Computed values

r2SCAN predicts that Y8AsP3Sb4 (I4/mmm, No. 139) has a heat of formation of -1.55 eV atom⁻¹.

r2SCANh gives K2Pt4SeS5 (Cm, No. 8) a calculated band gap of 1.94 eV.

HISS gives TaTi2SiC4 (P3m1, No. 156) ((10-10) biaxial strain, ε = -3%) a calculated band gap of 0.00 eV.

PBEsol predicts that diiron boride (Fe2B) (I4/mcm, No. 140) ((001) biaxial strain, ε = +2.4%) has an average in-plane stress (tensile positive) of 12.12 GPa.